Simulation summary

amorphous In-Ga-O with In:Ga = 1:5, Ga atom (neighbours O at 1.88, 1.92, 1.93 and 1.94 Å; H at 1.69 Å; nearest metal Ga at 2.80 Å; 1.69 Å from the defect) at an O vacancy holding one H (charge +1; as H on metal; the missing O was bonded to 4 Ga; nearest metals Ga at 1.9 Å, Ga at 2.1 Å, Ga at 2.5 Å, Ga at 2.7 Å and Ga at 3.0 Å)
functional: HSE06 on r2SCAN geometries
remark: such values missed their lab check; a learned potential made the glass; the structure isn't a minimum in HSE06; includes a lasting rearrangement of the glass
quadrupole coupling C_Q of ⁷¹Ga: 20.5 MHz
field-gradient asymmetry η: 0.24

amorphous multicomponent oxide with In, Ga and Zn cations in a mole ratio of 1:4:1, Ga atom (bonded to 4 O at 1.83 to 1.87 Å) (the 2nd highest in coupling of 3 such), sample 6, generated by quenching, no defect introduced
functional: LAK on r2SCAN geometries
remark: such values missed their lab check; a learned potential made the glass
quadrupole coupling C_Q of ⁷¹Ga: -14.9 MHz